r²SCAN+rVV10 gives tetragonal LiHf3N4 (I4/mmm, tetragonal) a net magnetic moment μ of 0.00 μB/atom. DFT-r2SCAN gives monoclinic ZnNi4O5 (C2/m, monoclinic) a net magnetic moment μ of 0.00 μB/atom. r²SCAN+rVV10 gives orthorhombic ordered Mg0.25Cd0.75S (Pmn2_1, orthorhombic) a net magnetic moment μ of 0.00 μB/atom. DFT-r2SCAN gives tetragonal DyNi2P2 (I4/mmm, tetragonal) (remark: 4f moments left out) a net magnetic moment μ of 0.00 μB/atom. DFT-r2SCAN predicts that Ag2AlBS4 (I-4) has a net magnetic moment μ of 0.00 μB/atom. r²SCAN+rVV10 predicts that tetragonal RhAu8 (I4/mmm, tetragonal) has a net magnetic moment μ of 0.00 μB/atom. DFT-r2SCAN predicts that Cu2Au (Cmcm) has a net magnetic moment μ of 0.00 μB/atom. DFT-r2SCAN predicts that tetragonal TaAu (P4/mmm, tetragonal) has a net magnetic moment μ of 0.00 μB/atom. r²SCAN+rVV10 predicts that LaAg2Bi2 (Cmcm) has a net magnetic moment μ of 0.00 μB/atom. r²SCAN+rVV10 gives tetragonal Mg2SnSe4 (I-4, tetragonal) a net magnetic moment μ of 0.00 μB/atom. r²SCAN+D4 predicts that Zr3TaSe8 (R-3m) has a net magnetic moment μ of 0.00 μB/atom. r²SCAN+U gives orthorhombic Ni3V2O8 (Cmce, orthorhombic) (remark: the magnetic order is undecided) a net magnetic moment μ of 0.15 μB/atom. DFT-HSE06 predicts that tetragonal Na2CdGeS4 (I-4, tetragonal) has a net magnetic moment μ of 0.00 μB/atom. PBE0 gives tetragonal Li10Zn4O9 (P4_2/nmc, tetragonal) a net magnetic moment μ of 0.00 μB/atom. DFT-r2SCAN predicts that tetragonal AgCuCdSnSe4 (I-4, tetragonal) has a net magnetic moment μ of 0.00 μB/atom. r²SCAN+rVV10 predicts that monoclinic FeAsO4 has a net magnetic moment μ of 0.00 μB/atom. r²SCAN+rVV10 gives tetragonal LiHg2GaS4 (I-42m, tetragonal) a net magnetic moment μ of 0.00 μB/atom. DFT-r2SCAN gives cubic ordered Hf0.75Ti0.25C (Pm-3m, cubic) a net magnetic moment μ of 0.00 μB/atom. DFT-r2SCAN predicts that yavapaiite-type BaGe(PO4)2 has a net magnetic moment μ of 0.00 μB/atom. r²SCAN+rVV10 gives cubic Au (Fm-3m, cubic) a net magnetic moment μ of 0.00 μB/atom. revTPSS gives tetragonal Hf3Ge (P4_2/n, tetragonal) a net magnetic moment μ of 0.00 μB/atom. r²SCAN+rVV10 predicts that orthorhombic ordered CdTe0.8S0.2 (Imm2, orthorhombic) has a net magnetic moment μ of 0.00 μB/atom. r²SCANh gives triclinic Cd8Ga8P8OS7 (P1, triclinic) a net magnetic moment μ of 0.00 μB/atom. DFT-r2SCAN gives orthorhombic BiMnO3 a net magnetic moment μ of 0.80 μB/atom. When BiMnO3 (monoclinic perovskite, C2/c) is measured, the saturation moment per atom is 0.72 μB.